{"formula": "Cu₆MnZn₅", "sg": "Immm", "xc": "r2SCAN meta-GGA", "electrons per atom (filled shells, Mn 3d)": 5.6, "band centre from the Fermi level (filled shells, Mn 3d) [eV]": -3.39, "electrons per atom (filled shells, Cu 3d)": 9.8, "band centre from the Fermi level (filled shells, Cu 3d) [eV]": -3.44, "electrons per atom (filled shells, Zn 3d)": 10, "band centre from the Fermi level (filled shells, Zn 3d) [eV]": -7.72}
{"formula": "CsRbSSe₂Si", "sg": "C2/m", "xc": "r2SCAN+rVV10", "electron density of states mass [m_e]": 1.5, "effective density of conduction states at 300 K [per cm³]": 4.5e+19, "distance to the next conduction band [eV]": 0.55, "hole mass [m_e]": 3.6, "hole density of states mass [m_e]": 5.1, "effective density of valence states at 300 K [per cm³]": 2.9e+20}
{"formula": "Cr₄Te₈Ti", "sg": "P-3m1", "xc": "r2SCAN+rVV10", "shear modulus [GPa]": 32.9, "Young's modulus [GPa]": 80.9, "Poisson ratio": 0.23, "density [g/cm³]": 6.42, "hydrostatic bulk modulus [GPa]": 49.0, "universal anisotropy index": 0.48}
{"formula": "CuGeZr", "sg": "Pnma", "xc": "r2SCAN meta-GGA", "remark": "metallic, and in good metals electrons carry most of the heat", "electronic thermal conductivity by Wiedemann Franz at 300 K [W/(m K)]": 21, "bulk over shear modulus": 1.85, "longitudinal sound speed [km/s]": 5.66, "transverse sound speed [km/s]": 3.17, "mean sound speed [km/s]": 3.53, "Debye temperature [K]": 416, "minimum lattice thermal conductivity [W/(m K)]": 1.0}
{"formula": "Se₉Sn₂Sr₄", "sg": "Pbam", "xc": "r2SCAN+rVV10", "mean Bader charge (Sr) [e]": 1.52, "mean Bader charge (Sn) [e]": 1.30, "mean Bader charge (Se) [e]": -0.96}
{"formula": "MgIn12Sn3", "sg": "P4/mmm", "xc": "r2SCAN meta-GGA", "colour CIELAB (L*)": 95, "colour CIELAB (a*)": 0.00, "colour CIELAB (b*)": 0.00, "colour CIELAB (C*)": 0.00}
{"formula": "Ag₃F₇Zn₂", "sg": "I4/mmm", "xc": "r2SCAN meta-GGA", "hole mass (in the ab plane) [m_e]": 5.4}
{"formula": "InPd₁₄Te", "sg": "P4/mmm", "xc": "r2SCAN meta-GGA", "states at the Fermi level [per eV per atom]": 0.86}
{"formula": "hexagonal MnNiGe", "sg": "P63/mmc", "xc": "r2SCAN meta-GGA", "mean Bader basin volume (Mn) [Å³]": 10.9, "mean Bader basin volume (Ni) [Å³]": 12.8, "mean Bader basin volume (Ge) [Å³]": 15.6}
{"formula": "Na5Eu4Si4O16F", "sg": "I-4", "xc": "r2SCAN meta-GGA", "electron density of states mass [m_e]": 12, "effective density of conduction states at 300 K [per cm³]": 1e+21, "distance to the next conduction band of its spin [eV]": 0.00, "distance to the conduction bottom of the other spin [eV]": 3.87, "hole mass [m_e]": 25, "hole density of states mass [m_e]": 10}
{"formula": "KCdSbSe3", "sg": "P21/m", "xc": "r2SCAN+rVV10", "nearest neighbours (Sb–Se) [Å]": 2.59, "nearest neighbours (Cd–Se) [Å]": 2.65, "nearest neighbours (K–Se) [Å]": 3.32}
{"formula": "Cu2Si2AsP3", "sg": "C2", "xc": "r2SCAN meta-GGA", "volume [Å³ per atom]": 18.3}